Calculated properties

Q: What does rev-vdW-DF2 give for BH2Cl(ads) on Cu(111)?
A: The shortest bond from adsorbate B to surface Cu is 2.15 Å, the shortest bond from adsorbate Cl to surface Cu is 2.48 Å, the longest B-H bond length within the adsorbate is 1.25 Å and the B-Cl bond length within the adsorbate is 1.85 Å.

Task: estimate the r2SCAN+rVV10 result for a freestanding HfO2 membrane with (001) faces and 6 cation layers, derived from the monoclinic P21/c polymorph (2×1 cell, bare, doped with 1 Al for Hf and 1 interstitial H per 53 Å² cell, dopants in the middle layers) (remark: not checked against measurements).
Answer: solution energy (taking up corundum and H2O and giving off monoclinic HfO2) 0.838 eV per Al and magnitude of the change on doping in the vacuum-level step 0.05 eV

Task: estimate the LAK ΔSCF on r2SCAN geometries result for a Zn atom (neighbours O at 1.88, 1.94 and 2.11 Å; H at 1.67 Å; nearest metal In at 2.98 Å; 1.67 Å from the defect) at interstitial H (charge -1; as H on metal; nearest metals Zn at 1.7 Å, In at 1.8 Å, Ga at 3.0 Å, Zn at 3.0 Å and Ga at 3.5 Å) in amorphous InGaZnO4 cooled from the melt at 270 K/ps (remark: not checked against measurements; a learned potential made the glass; usually not the lowest form at this charge; without the cell's charged background, about 0.2 eV higher per unit of positive charge).
Answer: core-level Zn 2p binding-energy shift (relative to its element's mean in the defect-free film) -0.18 eV

Q: What does rev-vdW-DF2 give for Si3H8 adsorbed on Si-terminated tetragonal MoSi2(112)?
A: The Si-H bond length within the adsorbate is 1.50 Å and the Si-Si bond length within the adsorbate is 2.35 Å.

Task: estimate the RPBE-D3//r2SCAN+rVV10 result for N2 on chlorine-terminated monoclinic HfO2(-111) with terminal and bridging Cl densities of 2.3 and 6.9 per nm² (0.76 intact molecules per nm²) (remark: not checked against measurements).
Answer: adsorption energy (negative if bound) -0.13 eV

Q: What does r²SCAN give for As on the Si site (AsSi) in β-silicon nitride (charge -3, atom: N with 2 Si at 1.70 to 1.71 Å and 1 As at 1.95 Å, 1.8 Å from the defect)?
A: The Bader charge of N (ground state) is -2.04 e and the change in the Bader charge of N (from the perfect crystal) is 0.27 e.

Q: What does scalar-relativistic MP2 give for an isolated neutral W–Hg atom pair (ΔE = E_pair − ΣE_atom, lowest electronic state identified) (remark: not checked against measurements; lacks spin-orbit coupling, which matters here; less sure, as one determinant describes the pair poorly)?
A: The interaction energy (1.8 Å apart) is 11.36 eV.

Task: estimate the r2SCAN-D4//ωB97X-D3(BJ) result for gaseous PtI4 (name: platinum tetraiodide) (remark: not checked against measurements; probably a little low, as the bonds to iodine come out too short).
Answer: vertical electron affinity 3.72 eV and anion vertical detachment energy 3.92 eV

Task: estimate the RPBE//rev-vdW-DF2 result for the reaction CF2O* → CF2* + O* on Mo(110).
Answer: activation barrier from the adsorbed reactant 0.12 eV and energy of the transition state relative to the gas-phase reactant -0.38 eV

Q: What does HSE06 give for Sn on Si's site next to a vacancy of Si in diamond cubic Si (Fd-3m) (charge +1, spin 1/2, about C2h symmetry, nucleus: Sn with 6 Si at 2.87 to 2.89 Å, part of the defect, 2.87 Å from the atom with the most spin) (remark: sensitive to the k-mesh)?
A: The net spin on the atom (in its Voronoi cell) is -0.016 electrons, the net s spin on the atom (in its PAW sphere) is -0.012 electrons, the net p spin on the atom (in its PAW sphere) is -0.034 electrons, the net d spin on the atom (in its PAW sphere) is 0.026 electrons and the net f spin on the atom (in its PAW sphere) is 0.001 electrons.

Q: What does transition-state theory with Eckart tunneling on PBE0-D3(BJ)//ωB97X-D3(BJ) give for the oxidative addition Ru(CO)3(g) + H2(g) → RuH2(CO)3(g) (remark: the same calculation in ωB97M-V missed its lab check on rates; in ωB97M-V at 300 °C it's limited by collisions, so only an upper bound; overstated, as the saddle lies below the reactants; may be far slower at low pressure)?
A: The log10 of the rate constant in cm³ molecule⁻¹ s⁻¹ (100 °C, high-pressure limit) is -8.8, the log10 of the rate constant in cm³ molecule⁻¹ s⁻¹ (200 °C, high-pressure limit) is -8.8, the log10 of the rate constant in cm³ molecule⁻¹ s⁻¹ (300 °C, high-pressure limit) is -8.7 and the log10 of the rate constant in cm³ molecule⁻¹ s⁻¹ (400 °C, high-pressure limit) is -8.7.

Q: What does HSE06 ΔSCF on r2SCAN+rVV10 geometries give for a Cl atom (bonded to Si of the surface) of reacted SiHCl3 (split into Cl2HSi (on Ge) and Cl (on Si)) on pristine Si0.5Ge0.5(100) with buckled dimers in a p(2×2) arrangement (surface coverage 0.82 nm⁻²) (remark: its lab check passed, but had no case like this; one random arrangement of the alloy; other products may be lower)?
A: The core-level Cl 2p3/2 binding energy (from the vacuum level of the adsorbate-free surface, calibrated to one measured line) is 203.85 eV.

Q: What does r2SCAN-D4/SMD//B3LYP-D4 give for the reaction of HBr with GaCl2(H2O)–PH2 (model compound for GaP) that cleaves the Ga–P linkage in aqueous solution (3 extra explicit H2O, [preassociated etchant] = 1 M, via initial coordination of the entering group to the metal) (remark: this method missed its lab check; the change with temperature is unreliable; the metal has fewer neighbors than in many solids, so may react far more easily than its film; the metal may hold too few waters; ωB97M-V's barriers on metals are below measured ones)?
A: The log10 of the Eyring rate per bond in s⁻¹ (80 °C, 1 mol/L of preassociated etchant) is 7.5.

Task: estimate the r2SCAN+rVV10 result for AlN(10-10), with one OH on each top Al and one H on each top N, after adsorbing 1.1 HCl per nm² (0.93 nm² cell) (remark: the starting surface has a lower form).
Answer: mean Bader charge (added Cl bonded to 1 Al) -0.83 e and mean Cl-Al bond length (added Cl bonded to 1 Al) 2.171 Å

Task: estimate the HSE06 result for Si on the Hf site (SiHf) in HZO (Pc) (polar orthorhombic phase, Hf and Zr in alternate (001) planes, charge -1, spin 1/2, about C1 symmetry, nucleus: O with 2 Zr at 2.06 to 2.14 Å and 1 Hf at 2.09 Å, 2.8 Å from the atom with the most spin).
Answer: net p spin on the atom (in its PAW sphere) 0.015 electrons

Task: estimate the r2SCAN+rVV10 result for the reaction SiCl2(g) + H* → SiHCl2* (insertion in a surface bond) at a surface Si atom on H-terminated Si0.75Ge0.25(001)-(2×1) at the in-plane lattice parameter of Si (−1.0% strain) (periodic surface cell, 2.36 nm²) (remark: one random arrangement of the alloy).
Answer: Si-Si distance at the transition state (a bond that the reaction forms) 2.34 Å, Si-H distance at the transition state (a bond that the reaction forms) 1.67 Å, Si-H distance at the transition state (a bond that the reaction breaks) 1.83 Å and lower bound on the transition state's imaginary frequency 340 cm-1

Task: estimate the harmonic transition-state theory on RPBE//rev-vdW-DF2 result for loss of one O atom from adsorbed CH3O to the surface, forming CH3* and O*, on Al-terminated CuAl2(001) (θ phase).
Answer: log10 of the forward rate constant in s⁻¹ (200 °C) 3.8, log10 of the forward rate constant in s⁻¹ (300 °C) 5.6, log10 of the forward rate constant in s⁻¹ (400 °C) 6.8 and log10 of the backward rate constant in s⁻¹ (300 °C, per site at unit coverages) -8.7

Q: What does HISS give for an O vacancy with added F near the interface of amorphous HfO2 on amorphous InGaZn4O7 (2.7 Å into the amorphous InGaZn4O7 from interface 1) (remark: one site in one model; includes a wider rearrangement of the stack; a lower structure may be missing; not checked against measurements)?
A: The binding energy (positive if bound) relative to a free F atom (Fermi level at the VBM of amorphous InGaZn4O7) is 1.74 eV, the binding energy (positive if bound) relative to a free F atom (Fermi level at mid-gap of amorphous InGaZn4O7) is 3.44 eV and the binding energy (positive if bound) relative to a free F atom (Fermi level at the CBM of amorphous InGaZn4O7) is 5.13 eV.

Task: estimate the r2SCAN+rVV10 result for In-doped antipolar orthorhombic Pbca HfO2 with 6.25% In on the cation sites and 1.56% charge-compensating O vacancies on the O sites (fully relaxed Hf30In2O63 supercell, one special quasi-random structure).
Answer: effective coordination number of In 6.4, mean bond length of In 2.182 Å, effective coordination number of Hf 6.7, mean bond length of Hf 2.129 Å, effective coordination number of O 3.4 and mean bond length of O 2.131 Å

Task: estimate the optB88-vdW//r2SCAN+rVV10 result for the reaction benzotriazole → C6H4N3* + H* (by N-H scission, opening one of the surface's Si-O bonds) on methylated amorphous SiO2 as a model for SiOCH, with 2.8 Si–CH3 nm⁻² and 1.4 OH nm⁻² (simulation cell cross-section 1.45 nm²) (remark: not checked against measurements; one patch of a glass that a learned potential made; the slab may have a lower form).
Answer: reaction energy (from the separated reactants to the adsorbed products) 0.61 eV

Q: What does harmonic transition-state theory on RPBE//rev-vdW-DF2 give for the reaction Ti(CH3CH(CH3)O)3N* → Ti(CH3CH(CH3)O)3* + N* on N/Ti-terminated TiN(100) (remark: the saddle has no imaginary mode on a rigid slab; a lower minimum than the products' lies just after the saddle)?
A: The log10 of the backward rate constant in s⁻¹ (300 °C, per site at unit coverages) is 9.9.

Q: What does B2GP-PLYP-D3(BJ)//ωB97X-D3(BJ) give for the gas-phase dissociative electron attachment e⁻ + OEt → C2H5 + O⁻ (parent molecule: ethoxyl radical) (remark: not checked against measurements; a structure keeps a stray imaginary mode)?
A: The thermochemical threshold energy at 0 K is 2.46 eV.

Task: estimate the harmonic transition-state theory on rev-vdW-DF2 result for the reaction HCOOH* → CHOH* + O* on Ru(0001) precovered with 1.3 (EtCp) per nm² (1.59 nm² cell) (remark: this method missed its lab check on clean surfaces' barriers; any barrier to entering the layer is left out).
Answer: log10 of the reaction probability per collision from the gas (300 °C, if the layer doesn't block it) -3.0

Q: What does r2SCAN on r2SCAN+rVV10 geometries give for intact adsorbed AlMe2Cl on a-Al2O3 with OH coverage of 7.2 nm⁻² (surface coverage 0.90 nm⁻²) (remark: one small patch, and a learned potential made the glass; the surface is metastable, as it has a lower form; a bond of the surface opens)?
A: The shift of the vacuum level by the adsorbate (relative to the adsorbate-free surface) is 0.26 eV.